Calculated properties

| crystal | system | functional | remark | result |
|---|---|---|---|---|
| aqueous Si-Si bond oxidation reaction Si(SiH3)F2-SiH3 + H2O2 (cluster model of silicon) | 4 further explicit waters, etchant at 1 mol/L, multistep oxidation | ωB97M-V/SMD//B3LYP-D4 | this method missed its lab check; the change with temperature is unreliable | Δ‡G at 80 °C (greatest increase from the reactants or any preceding local minimum) 69.2 kJ/mol; log10 k (Eyring, per bond, k in s⁻¹, 80 °C, 1 M etchant) 2.6 |
| Ge–Si bond oxidation by aqueous HO2⁻ in the Ge(OSiH3)3-SiH3 cluster model of native-oxide-covered SiGe | 3 further explicit waters, etchant at 1 mol/L, multistep oxidation | ωB97M-V/SMD//B3LYP-D4 | this method missed its lab check; the change with temperature is unreliable; another path, with a much lower barrier, may be taken instead; ωB97M-V's barriers for Ge and SiGe are far above those from measured etch rates | Gibbs free energy barrier at 80 °C (largest rise from the reactants or any preceding minimum, including off-path minima) 64.7 kJ/mol; log10 k (Eyring, per bond, k in s⁻¹, 80 °C, 1 M etchant) 3.3 |
| Ge-Ge bond of the germanium cluster model GeH2(OH)-GeH3 undergoing oxidation by H2O2 plus HCl in aqueous solution | 3 further explicit waters, etchant at 1 mol/L, its parts already together, multistep oxidation | ωB97M-V/SMD//B3LYP-D4 | this method missed its lab check; the change with temperature is unreliable; probably too high, as this functional overestimates saddles with a long O-O bond; ωB97M-V's barriers for Ge and SiGe are far above those from measured etch rates | Gibbs free energy barrier at 80 °C (largest rise from the reactants or any preceding minimum, including off-path minima) 118.4 kJ/mol; log10 of the Eyring rate constant per bond (s⁻¹) at 80 °C and 1 M preassociated etchant -4.6 |
| aqueous-phase rupture of the Ge–O linkage in Ge(OH)F2-OSiH3, a cluster mimicking the oxide on SiGe, by HF in the presence of H3O⁺ | 3 further explicit waters, etchant at 1 mol/L, its parts already together, associative path | ωB97M-V/SMD//B3LYP-D4 | this method missed its lab check; the change with temperature is unreliable | Δ‡G at 80 °C (greatest increase from the reactants or any preceding local minimum) 42.3 kJ/mol; log10 of the Eyring rate constant per bond (s⁻¹) at 80 °C and 1 M preassociated etchant 6.6 |
| aqueous oxidation of the Ge-Ge bond of Ge(OGeH3)2(GeH3)-GeH3 (a cluster model of germanium under its native oxide) by HO2⁻ | 3 further explicit waters, etchant at 1 mol/L, multistep oxidation | ωB97M-V/SMD//B3LYP-D4 | this method missed its lab check; the change with temperature is unreliable; ωB97M-V's barriers for Ge and SiGe are far above those from measured etch rates | Δ‡G at 80 °C (greatest increase from the reactants or any preceding local minimum) 85.3 kJ/mol; log10 k (Eyring, per bond, k in s⁻¹, 80 °C, 1 M etchant) 0.2 |
| the aqueous cleavage of the B-O bond of B(OH)F-OSi(OH)3 (a cluster model of borosilicate glass) by two HF | 3 further explicit waters, etchant at 1 mol/L, its parts already together, associative path | ωB97M-V/SMD//B3LYP-D4 | this method missed its lab check; the change with temperature is unreliable; rough, as its top isn't a saddle; a lower path may exist | Δ‡G at 80 °C (greatest increase from the reactants or any preceding local minimum) 49.8 kJ/mol; log10 of the Eyring rate constant per bond (s⁻¹) at 80 °C and 1 M preassociated etchant 5.5 |
| oxidative reaction of H2SO5 with the Si–H bond of the silicon model cluster Si(SiH3)(OH)2–H in aqueous medium | 3 further explicit waters, etchant at 1 mol/L, its parts already together, multistep oxidation | ωB97M-V/SMD//B3LYP-D4 | this method missed its lab check; the change with temperature is unreliable | Δ‡G at 80 °C (greatest increase from the reactants or any preceding local minimum) 107.0 kJ/mol; log10 of the Eyring rate constant per bond (s⁻¹) at 80 °C and 1 M preassociated etchant -3.0; Δ‡G at 130 °C (greatest increase from the reactants or any preceding local minimum) 116.4 kJ/mol; log10 of the Eyring rate constant per bond (s⁻¹) at 130 °C and 1 M preassociated etchant -2.2 |
| Ga silicate Si-O scission by F⁻(aq) (cluster model Si(OH)3-OGa(OH)2(H2O)) | 3 further explicit waters, etchant at 1 mol/L, associative path | ωB97M-V/SMD//B3LYP-D4 | this method missed its lab check; the change with temperature is unreliable; a lower path may exist; the metal has fewer neighbors than in many solids, so may react far more easily than its film; the metal may hold too few waters; forms with a further bridge, which can be much lower, were left out | Δ‡G at 80 °C (greatest increase from the reactants or any preceding local minimum) 60.7 kJ/mol; log10 k (Eyring, per bond, k in s⁻¹, 80 °C, 1 M etchant) 3.9 |
| aqueous cleavage of the Ge-O bond of GeH2(GeH3)-OH (a cluster model of germanium) by HF with H3O⁺ | 3 further explicit waters, etchant at 1 mol/L, its parts already together, associative path | ωB97M-V/SMD//B3LYP-D4 | this method missed its lab check; the change with temperature is unreliable; rough, as its top isn't a saddle | Δ‡G at 80 °C (greatest increase from the reactants or any preceding local minimum) 19.7 kJ/mol; log10 of the Eyring rate constant per bond (s⁻¹) at 80 °C and 1 M preassociated etchant 10.0 |
| the aqueous cleavage of the Ge-O bond of Ge(OGeH3)(OH)2-OGeH3 (a cluster model of GeO2) by H2O2 (keeping its O-O bond) | 3 further explicit waters, etchant at 1 mol/L, associative path | ωB97M-V/SMD//B3LYP-D4 | this method missed its lab check; the change with temperature is unreliable | Δ‡G at 80 °C (greatest increase from the reactants or any preceding local minimum) 70.1 kJ/mol; log10 k (Eyring, per bond, k in s⁻¹, 80 °C, 1 M etchant) 2.5 |
| H3PO4-mediated Si–O bond scission in the SiGe model cluster SiH(GeH3)2-OH in water | 3 further explicit waters, etchant at 1 mol/L, direct path with no adduct | ωB97M-V/SMD//B3LYP-D4 | this method missed its lab check; the change with temperature is unreliable | Δ‡G at 80 °C (greatest increase from the reactants or any preceding local minimum) 67.4 kJ/mol; log10 k (Eyring, per bond, k in s⁻¹, 80 °C, 1 M etchant) 2.9; Δ‡G at 160 °C (greatest increase from the reactants or any preceding local minimum) 82.9 kJ/mol; log10 k (Eyring, per bond, k in s⁻¹, 160 °C, 1 M etchant) 3.0 |
| Zr-N bond-breaking reaction in wet etching of an oxidized zirconium nitride surface (modeled as the cluster Zr(OH)3-NHZr(OH)3) by aqueous HF | 3 further explicit waters, etchant at 1 mol/L, a path on which the metal first binds the new group | ωB97M-V/SMD//B3LYP-D4 | this method missed its lab check; the change with temperature is unreliable; the metal has fewer neighbors than in many solids, so may react far more easily than its film; the metal may hold too few waters; ωB97M-V's barriers on metals are below measured ones; forms with a further bridge, which can be much lower, were left out | Δ‡G at 80 °C (greatest increase from the reactants or any preceding local minimum) 57.2 kJ/mol; log10 k (Eyring, per bond, k in s⁻¹, 80 °C, 1 M etchant) 4.4 |
| the aqueous cleavage of the Si-O bond of Si(OSiH3)F2-OSiH3 (a cluster model of SiO2) by OH⁻ | 1 further explicit water, etchant at 1 mol/L, associative path | ωB97M-V/SMD//B3LYP-D4 | this method missed its lab check; the change with temperature is unreliable; with so few waters the barrier may be far off | Δ‡G at 80 °C (greatest increase from the reactants or any preceding local minimum) 65.8 kJ/mol; log10 k (Eyring, per bond, k in s⁻¹, 80 °C, 1 M etchant) 3.1 |
| the aqueous oxidation of the Ga-P bond of Ga(OH)2(H2O)-PH2 (a cluster model of GaP) by H2O2 | 6 further explicit waters, etchant at 1 mol/L, multistep oxidation | ωB97M-V/SMD//B3LYP-D4 | this method missed its lab check; the change with temperature is unreliable; probably too high, as this functional overestimates saddles with a long O-O bond; the metal has fewer neighbors than in many solids, so may react far more easily than its film; the metal may hold too few waters; ωB97M-V's barriers on metals are below measured ones | Δ‡G at 80 °C (greatest increase from the reactants or any preceding local minimum) 104.6 kJ/mol; log10 k (Eyring, per bond, k in s⁻¹, 80 °C, 1 M etchant) -2.6 |
| aqueous cleavage of the Ge-O bond of Ge(GeH3)(OH)2-OGeH3 (a cluster model of germanium's native oxide) by F⁻ | 3 further explicit waters, etchant at 1 mol/L, associative path | ωB97M-V/SMD//B3LYP-D4 | this method missed its lab check; the change with temperature is unreliable | Δ‡G at 80 °C (greatest increase from the reactants or any preceding local minimum) 89.9 kJ/mol; log10 k (Eyring, per bond, k in s⁻¹, 80 °C, 1 M etchant) -0.4 |
| wet-chemical Si-Ge bond oxidation in SiGe (SiH2(OH)-GeH3 cluster) by aqueous H2O2 containing HCl | 3 further explicit waters, etchant at 1 mol/L, its parts already together, multistep oxidation | ωB97M-V/SMD//B3LYP-D4 | this method missed its lab check; the change with temperature is unreliable; ωB97M-V's barriers for Ge and SiGe are far above those from measured etch rates | Δ‡G at 80 °C (greatest increase from the reactants or any preceding local minimum) 95.6 kJ/mol; log10 of the Eyring rate constant per bond (s⁻¹) at 80 °C and 1 M preassociated etchant -1.3 |